Calculated properties

r2SCAN on r2SCAN+rVV10 geometries predicts that a surface Co atom (bonded to 7 Si, and to Cl of the adsorbate; 0.5 Å below the adsorbate-free surface's top heavy atom; one of 2 alike) beside intact adsorbed MoCl5 on bare CoSi2(111), ending in a Si-Co-Si trilayer (coverage 0.91 per nm²) (remark: at best metastable, as a reacted form is lower) has a Co Bader charge (ground state) of -0.80 e and a Bader atomic charge q(Co) in the core-hole final state, hole charge counted of -0.54 e.
r²SCAN predicts that vacancy-assisted cobalt migration in nickel disilicide (Fm3̄m) (from substitutional Co on the Si sublattice plus an Si vacancy, the most stable pair having Co on an Ni site) has a Bader charge on Co at the saddle point of 0.23 e, a local magnetic moment on Co in the transition state of 1.70 μB, a saddle-point relaxation volume of -10.2 Å³, a closest Co-Ni contact in the saddle-point configuration of 2.41 Å and a closest Co-Si contact in the saddle-point configuration of 2.45 Å.
r²SCAN predicts that an extra Co atom in amorphous TeO2 (charge +2, mean over cells) (remark: a learned potential made the glass) has a Bader charge on the cobalt (Co) atom at the migration transition state of 1.33 e, a net spin moment at the transition state of migration of 3 μB, a nearest-neighbor distance of Co at the transition state of migration of 1.89 Å and a transition-state strain energy of the glass matrix for migration of 3.04 eV.